[r2SCAN] scandium zirconium nitride Sc2Zr3N6 (space group C2/m, #12): theoretical E_g (direct) = 1.54 eV
[HSE06+D3] Mg(OH)Br (space group P3m1): theoretical E_g (direct) = 4.10 eV, density ρ = 3.69 g/cm3
[HSE06] Be3SiAs2Se2 (space group P-4m2, #115): theoretical E_g (direct) = 1.93 eV, bandgap calculated with spin–orbit coupling (SOC) = 1.82 eV
[HSE06] TeS2 (space group P-3m1, #164): theoretical E_g (direct) = 0.66 eV
[HSE06] As2O2Se (space group P1, #1): theoretical E_g (direct) = 3.03 eV
[HSE06] GaSiPN4 (space group R-3, #148): theoretical E_g (direct) = 5.74 eV
[HSE06] GeSi2N4 (space group P2_1/m, #11): theoretical E_g (direct) = 5.40 eV
[HSE06] K2BaMo2O8 (space group R3m): theoretical E_g (direct) = 5.89 eV